Calculated properties

Task: estimate the rev-vdW-DF2 result for the band of the Hf-O stretch of OH bonded to Hf (mixed with the Hf-O stretch of O bonded to two Hf; skeletal bend at Hf bonded to five O; one mode per cell) at the reacting site after the step Hf-O-H* + HfCl4 → Hf-O-HfCl3* + HCl (earlier: HfCl4 binds at O-H and loses Cl as HCl, then H2O replaces the grafted group's Cl with OH, releasing HCl (three times)) on (101)-oriented alpha-cristobalite SiO2 with 4.9 Q3 Si-OH surface sites per nm² (simulation cell of 1.6 nm²) (remark: not checked against measurements; the product may have lower forms).
Answer: infrared intensity (per cell, field normal to the surface) 2.7 km/mol

Task: estimate the DD-PBE0 on HSE06 geometries result for the N-Li pair (NO–LiZn) in InGaZnO4 (IGZO) [P2/m, No. 10] (Ga and Zn ordered in rows, charge +3, spin 1/2, on the O site with 2 Ga and 2 Zn at a mean 1.99 Å, about C1 symmetry, nucleus: In with 6 O at 2.08 to 2.24 Å, 3.05 Å from the atom with the most spin).
Answer: quadrupole coupling eQVzz/h of ¹¹⁵In 155 MHz and net spin on the atom (in its Voronoi cell) 0.004 electrons

Task: estimate the RPBE at r2SCAN's lattice result for the Ga-C pair (GaAl–CO) in alpha-alumina [R-3c, No. 167] (charge state +2, C1 symmetry).
Answer: mean distance from C to 2 O neighbours (for the defect's C) 1.538 Å

Task: estimate the LAK on r2SCAN geometries result for a Zn atom (bonded to 4 O; 2.78 Å from the defect) at interstitial H (charge -1; as a hydroxyl; nearest metals Ga at 2.3 Å, In at 2.4 Å, Zn at 2.7 Å, In at 2.7 Å and Zn at 2.8 Å) in amorphous In-Ga-Zn-O (In:Ga:Zn = 2:1:2) (remark: such values missed their lab check; a learned potential made the glass; it may ionize in a larger cell; metals trap two of the electrons, and in HSE06 such forms are almost never as stable as charge +1).
Answer: quadrupole coupling C_Q of ⁶⁷Zn -15.5 MHz